Computed values

| Crystal | Space group | Case | Method | Result |
|---|---|---|---|---|
| BaPbMo2O6 | Fm-3m, no. 225 | - | DFT-HSE06 | density of states within about 0.4 eV of the Fermi energy 0.321 states/eV per atom; maximum zone-centre phonon frequency ω_max of the modelled cell 599.2 1/cm |
| PtAu | P4/mmm, no. 123 | 3:3 superlattice | HSEsol | density of states within about 0.4 eV of the Fermi energy 0.652 states/eV per atom |
| ordered Si0.5Ge0.5 | Iba2, no. 45 | - | DFT-r2SCAN | density of states within about 0.4 eV of the Fermi energy 0.118 states/eV per atom; maximum zone-centre phonon frequency ω_max of the modelled cell 422.7 1/cm |
| TaNb2Pd6Al3 | Cmmm, no. 65 | - | DFT-PBEsol | density of states within about 0.4 eV of the Fermi energy 0.599 states/eV per atom; maximum zone-centre phonon frequency ω_max of the modelled cell 336.2 1/cm; mixing energy relative to NbPd2Al and TaPd2Al in the P4/mmm structure -0.642 meV per atom |